Compound, Symmetry, Case, Theory, Distance between the Ga-N neighbours that the load stretches most (at 17.5% shear strain) [Å], Distance between the Ga-N neighbours that the load stretches most (at 21% shear strain) [Å], Distance between the Ga-N neighbours that the load stretches most (at 24.5% shear strain) [Å], Distance between the Ga-N neighbours that the load stretches most (at 26.3% shear strain) [Å], Distance between the Ga-N neighbours that the load stretches most (at 28% shear strain) [Å], Distance between the Ga-N neighbours that the load stretches most (at 29.8% shear strain) [Å]
gallium nitride GaN, "P6_3mc, no. 186", "ordered alloy with Sc substituting for 1 of 6 Ga atoms, wurtzite structure, neutral Ga5ScN6 cell of symmetry P31m, in shear on (10-10) along [-12-10], other stresses relaxed", r2SCAN, 2.038, 2.050, 2.060, 2.064, 2.067, 2.071